DFT results

1. Sc5ZrAu4 [P4/mmm]: DFT-HSE06 theoretical energy gap 0.00 eV